Sc on Si's site in beta-Si3N4 (space group P63/m) was studied in DD-RSH-CAM, where its minimum Sc–N interatomic distance in charge state +1 equals 1.94 Å, its Sc off-site displacement, q = +1 equals 0.12 Å, its minimum Sc–N interatomic distance in charge state 0 equals 1.96 Å, its Sc off-site displacement, q = 0 equals 0.13 Å, its minimum Sc–N interatomic distance in charge state -1 equals 1.97 Å and its Sc off-site displacement, q = -1 equals 0.13 Å.